Computed values

orthorhombic CuBiTe2 [Pnma]
functional: r2SCAN meta-GGA
volume: 30.4 Å³ per atom